DFT results

| formula | space group | theory | remark | static εr |
|---|---|---|---|---|
| MgCd2SeTe2 | P3m1 | PBE | doubtful | 10.6 |
| lead cadmium fluoride (PbCdF4) | R-3m | PBE | doubtful | 17.9 |